Calculated properties

* gaseous SiH(SiH3)2, name: hydridobis(silyl)silicon: binary-encounter-Bethe (BEB) theory on Hartree-Fock orbitals with an ωB97M-V threshold (remark: this method missed its lab check) peak electron-impact TICS 12.9 Å²